First-principles data

AgZn2AlTe4 (I-42m) was studied in PBEsol, where its hole mass (harmonic mean over directions) equals 0.215 m_e.
Within PBEsol, Ag3TaSSe3 (R3m) (biaxially strained by -2% in the (11-20) plane) (remark: doubtful: the result may have an error that comes from the set-up or the analysis) is found to have a hole mass (harmonic mean over directions) of 0.624 m_e.
Within r2SCAN, Cd5OTe4 (I-4m2) (uniaxially strained by -2.4% along [001]) is found to have a hole mass (harmonic mean over directions) of 0.799 m_e, an energy relative to the unstrained cell of 1.485 meV/atom and a uniaxial stress, positive in tension of -0.636 GPa.
Within r2SCAN+D3(BJ), Al6Se5S (P3m1) (biaxially strained by +3% in the (0001) plane) is found to have a hole mass (harmonic mean over directions) of 0.499 m_e, an energy relative to the unstrained cell of 16.19 meV/atom and a mean in-plane stress, positive in tension of 3.433 GPa.
KMg3CdP3 (Pmm2) was studied in HSE06 (remark: doubtful), where its hole mass (harmonic mean over directions) equals 0.592 m_e.
Within r2SCAN, AlGaS2Te (Pmm2) (+1.5% shear strain between [100] and [001]) is found to have a hole mass (harmonic mean over directions) of 1.937 m_e, an energy relative to the unstrained cell of 0.431 meV/atom and a shear stress of 0.362 GPa.
SrHOCl (P6_3mc) (biaxially strained by +0.75% in the (11-20) plane) was studied in HSE06 (remark: doubtful), where its hole mass (harmonic mean over directions) equals 1.787 m_e.
Within BLYP, ordered NaLiMg0.5Zn0.5Te2 (Cm) is found to have a hole mass (harmonic mean over directions) of 0.549 m_e.
Within r2SCAN, Ba3SiO (Imma) (remark: doubtful: the gap is so narrow that the bands may be inverted) is found to have a hole mass (harmonic mean over directions) of 0.207 m_e.
Sr2Ca2AsBiO (I4mm) was studied in PBEsol+D3(BJ) (remark: doubtful), where its hole mass (harmonic mean over directions) equals 0.268 m_e.
Within r2SCAN, C10H8BrN3O2 (P2_1/m) ((001)-plane biaxial strain: +2%, cell clamped out of plane) (remark: doubtful: the k-points may have missed a band edge, or a crossing of bands) is found to have a hole mass (harmonic mean over directions) of 5.312 m_e.
Rb2AgAuCl5F (Fmm2) was studied in BEEF-vdW, where its hole mass (harmonic mean over directions) equals 0.649 m_e.